Computed values

tetragonal Y2MgPt3Ga4 (space group P-4m2) by r2SCAN meta-GGA → C_abs/V of a small sphere in water (400–700 nm) 25 μm²/μm³, C_abs/V of a small sphere in water (700–1350 nm) 5.2 μm²/μm³
cubic Pt6Zn2B (space group Fm-3m) by r2SCAN meta-GGA → C_abs/V of a small sphere in water (400–700 nm) 14 μm²/μm³, C_abs/V of a small sphere in water (700–1350 nm) 2.5 μm²/μm³